Calculated properties

DFT-PBEsol predicts that AlIr2MgY2 (Pmma) (2:2 superlattice) has a mean separation ⟨d⟩ between magnesium and its 6 closest neighbors of 2.702 Å.